DFT results

## PRhSb in P2<sub>1</sub>/c, substitutional oxygen on the phosphorus site
r2SCAN with HSE06 band edges results
PL band width W(300 K) for hole capture by the 0 state: 0.21 eV

## GeMg<sub>2</sub>P<sub>4</sub>Sn in I-4, phosphorus vacancy
r2SCAN with HSE06 band edges results
PL band width W(300 K) for hole capture by the -1 state: 0.29 eV

## M-terbium orthotantalate, substitutional chlorine on the oxygen site, Wyckoff position 8f (0.16, 0.29, 0.66)
r2SCAN with HSE06 band edges results
remark: further charges may be stable
PL band width W(300 K) for hole capture by the 0 state: 0.66 eV

## aluminum orthotantalate (AlTaO<sub>4</sub>) in C2/m, substitutional silicon on the aluminum site
r2SCAN with HSE06 band edges results
remark: further charges may be stable
PL band width W(300 K) for hole capture by the 0 state: 0.70 eV

## Mg<sub>4</sub>O<sub>5</sub>Zn in C2/m, zinc vacancy
r2SCAN with HSE06 band edges results
remark: further charges may be stable
free-to-bound emission linewidth at 300 K (electron capture in charge state -1): 0.73 eV

## BaKO<sub>7</sub>Si<sub>2</sub>Y in P2<sub>1</sub>/c, substitutional praseodymium on the yttrium site
r2SCAN with HSE06 band edges results
free-to-bound emission linewidth at 300 K (electron capture in charge state +1): 0.77 eV

## bixbyite In2O3 in Ia-3, interstitial O
r2SCAN with HSE06 band edges results
free-to-bound emission linewidth at 300 K (electron capture in charge state +1): 0.59 eV

## Ca5(BO3)3F in Cm, F vacancy
r2SCAN with HSE06 band edges results
PL band width W(300 K) for hole capture by the 0 state: 0.64 eV

## Pt<sub>2</sub>S<sub>6</sub>Sn in C2/m, substitutional antimony on the tin site
r2SCAN+rVV10 with HSE06 band edges results
PL band width W(300 K) for hole capture by the 0 state: 0.26 eV

## Hf<sub>3</sub>O<sub>8</sub>Zr in P-1, substitutional chlorine on the oxygen site, 2i site at (0.43, 0.35, 0.83)
r2SCAN with HSE06 band edges results
remark: further charges may be stable
PL band width W(300 K) for hole capture by the 0 state: 0.60 eV

## Se<sub>5</sub>Te in C2, tellurium vacancy
r2SCAN+rVV10 with HSE06 band edges results
remark: further charges may be stable; From another starting structure this defect rearranged the whole cell, so a lower form exists, its energies are upper limits, and its levels may be wrong
free-to-bound emission linewidth at 300 K (electron capture in charge state -1): 0.24 eV

## barium hexafluorohafnate (BaHfF<sub>6</sub>) in Cmme, hafnium interstitial
r2SCAN with HSE06 band edges results
remark: further charges may be stable
PL band width W(300 K) for hole capture by the +3 state: 0.82 eV